First-principles data

Calculations on bis(ethylcyclopentadienyl)ruthenium adsorbed on a full inhibitor layer of aniline (bound by aniline + OH* → C6H6N* + H2O; 4.6 per nm²) on hydroxylated m-HfO2(-111) (2.3 terminal OH/nm², 2.3 bridging OH/nm²) (1.31 nm² surface unit cell) with rev-vdW-DF2//r2SCAN+rVV10 (remark: not checked against measurements) yield an adsorption energy for molecular (undissociated) adsorption, negative if favourable of -0.55 eV.